Simulation summary

With r2SCAN+rVV10, we obtain for CsNaZnI$_{4}$ (cesium sodium zinc iodide) in P2$_{1}$/m an avg. Bader vol. (Cs) of 40.6 Å³, an avg. Bader vol. (Na) of 11.2 Å³, an avg. Bader vol. (Zn) of 14.9 Å³ and an avg. Bader vol. (I) of 53.2 Å³.

With r²SCAN, we obtain for SrBi6V4O20 in P-1 an avg. Bader vol. (Sr) of 16.5 Å³, an avg. Bader vol. (Bi) of 18.8 Å³, an avg. Bader vol. (V) of 7.5 Å³ and an avg. Bader vol. (O) of 15.1 Å³.

With r²SCAN, we obtain for YAgW$_{2}$O$_{8}$ (yttrium silver tungsten oxide) in P$\bar{1}$ an avg. Bader vol. (Ag) of 17.7 Å³, an avg. Bader vol. (Y) of 12.6 Å³, an avg. Bader vol. (W) of 9.3 Å³ and an avg. Bader vol. (O) of 13.2 Å³.

With r²SCAN, we obtain for intermetallic Sr$_{3}$Ag$_{2}$Al$_{4}$ in C2/m an avg. Bader vol. (Sr) of 21.8 Å³, an avg. Bader vol. (Ag) of 34.8 Å³ and an avg. Bader vol. (Al) of 26.9 Å³.

Calculations on intermetallic Pd$_{2}$InBi in Pbcm with r²SCAN yield an avg. Bader vol. (Pd) of 20.2 Å³, an avg. Bader vol. (In) of 19.8 Å³ and an avg. Bader vol. (Bi) of 24.9 Å³.

Calculations on intermetallic Rb$_{2}$Pt$_{2}$Cd in R$\bar{3}$m with r2SCAN+rVV10 yield an avg. Bader vol. (Rb) of 58.0 Å³, an avg. Bader vol. (Pt) of 28.8 Å³ and an avg. Bader vol. (Cd) of 23.6 Å³.

Calculations on intermetallic Lu$_{5}$Tl$_{3}$ in P6$_{3}$/mcm with r²SCAN yield an avg. Bader vol. (Lu) of 19.9 Å³ and an avg. Bader vol. (Tl) of 38.4 Å³.

With r²SCAN, we obtain for CaBiGaO4 in Cmcm an avg. Bader vol. (Ca) of 12.0 Å³, an avg. Bader vol. (Bi) of 20.1 Å³, an avg. Bader vol. (Ga) of 8.9 Å³ and an avg. Bader vol. (O) of 15.5 Å³.